We ran PET-OMat-S (machine-learned potential) on As$_{2}$CoRh (Pmn2$_{1}$) (remark: without LO-TO splitting) and found that its highest optical phonon frequency at Γ is 284 cm^-1.
We ran ωB97X on MgHgZn2Te4 (Amm2) and found that its computed energy band gap is 5.56 eV.